Task: estimate the ωB97X-D3(BJ) result for gaseous Si(NMe2)2(OH)⁻ (singlet, anion of: bis(dimethylamido)(hydroxo)silicon).
Answer: shortest centre–ligand Si–N bond distance 1.810 Å, longest Si–N distance from the central atom to a ligand 1.853 Å, d(Si–O) 1.742 Å, angle subtended at Si by two N atoms 95 deg, N-Si-O bond angle (min.) 95 deg and largest ∠N–Si–O 104 deg

Task: estimate the ωB97X-D3(BJ) result for gaseous Si(NCO)4⁻ (doublet, anion of: tetrakis(isocyanato)silane).
Answer: shortest centre–ligand Si–N bond distance 1.640 Å, longest Si–N distance from the central atom to a ligand 1.731 Å, minimum bond angle θ(N–Si–N) 102 deg and ∠(N–Si–N)_max 119 deg